Crystal	Space group	Case	Method	Result
cubic In$_2$S$_4$Zn	No. 227	temp. 600 K	r2SCAN meta-GGA	frequency below which phonons contribute 50% of κ$_L$ in 100 nm grains 49 cm⁻¹; frequency below which phonons contribute 90% of κ$_L$ in 100 nm grains 119 cm⁻¹
NNiOSc	No. 123	-	r2SCAN meta-GGA	nearest-neighbour bond length d(Ni–N) 2.12 Å; nearest-neighbour bond length d(Sc–O) 2.12 Å
CsF$_7$Sb$_2$	No. 15	conduction electrons	HSE06+SOC	Seebeck coefficient S at T = 900 K and doping concentration 1e+18 cm⁻³ -684 μV/K; Seebeck coefficient S at T = 900 K and doping concentration 1e+19 cm⁻³ -486 μV/K; Seebeck coefficient S at T = 900 K and doping concentration 1e+20 cm⁻³ -289 μV/K; Seebeck coefficient S at T = 900 K and doping concentration 1e+21 cm⁻³ -102 μV/K
HfZr$_5$	No. 191	-	PBEsol+SOC	relative increase in electrical resistivity with temperature at 300 K 0.35 % per K; resistivity ρ at T = 77 K 6.5 uOhm cm; lowest 8 nm nanowire resistivity among the three axes at 300 K 51 uOhm cm; current-weighted electron mean free path at 300 K 4.1 nm; Drude momentum relaxation time at 300 K 8.5 fs; electronic thermal conductivity from the Wiedemann–Franz law at 300 K 20 W/m·K
AgC$_2$O$_6$Y	No. 15	-	r2SCAN meta-GGA	formation energy relative to the convex hull 9 meV/atom; cohesive energy (E$_{coh}$) 5.87 eV/atom; calculated density 4.28 g/cm3
FeO$_8$RuSr$_4$	No. 65	temp. 600 K	r²SCAN+U	median mean free path of heat-carrying phonons 9.8 nm; median velocity of the phonons responsible for heat conduction 3.3 km s⁻¹; median lifetime of the phonons responsible for heat conduction 3.2 ps
BaO$_6$PtTe	No. 149	-	r2SCAN meta-GGA	formation energy -1.56 eV/atom
Be$_2$SSe	No. 115	-	r2SCAN meta-GGA	vibrational frequency with the highest IR intensity 528 cm⁻¹; intensity of the strongest infrared line 1388 km/mol; sum of IR intensities 2139 km/mol; frequency of the highest polar LO mode 624 cm⁻¹
Cu$_2$MgSe$_4$Sn	No. 121	temp. 300 K	r2SCAN meta-GGA	cubic anharmonic force as a percentage of the harmonic force at classical thermal displacements 22; four-phonon scattering as a percentage of all scattering of heat-carrying phonons 18; tunnelling contribution as a percentage of thermal conductivity 2
C$_2$FeMgO$_6$	No. 2	temp. 600 K	r²SCAN+U	κ$_L$,a 5.1 W/m·K; lattice thermal conductivity κ$_l$ in the b direction 4.9 W/m·K; lattice thermal conductivity along the c axis 4.5 W/m·K
CoFe$_4$MgO$_8$	No. 160	temp. 600 K	r²SCAN+U	phonon thermal conductivity (κ$_{ph}$) 8.4 W/m·K; lattice thermal conductivity without isotope scattering 8.5 W/m·K; lattice thermal conductivity of a polycrystal with 100 nm grains 5.3 W/m·K; phonon thermal diffusivity D$_{ph}$ 2.3 mm²/s; constant-volume heat capacity 3.62 MJ/(m³ K); heat-capacity-weighted mean anharmonic linewidth relative to frequency (%) 3.8
Ba$_2$HfSe$_4$	No. 139	p-type transport	HSE06+SOC	Seebeck coefficient S at T = 900 K and doping concentration 1e+18 cm⁻³ 630 μV/K; Seebeck coefficient S at T = 900 K and doping concentration 1e+19 cm⁻³ 553 μV/K; Seebeck coefficient S at T = 900 K and doping concentration 1e+20 cm⁻³ 357 μV/K; Seebeck coefficient S at T = 900 K and doping concentration 1e+21 cm⁻³ 169 μV/K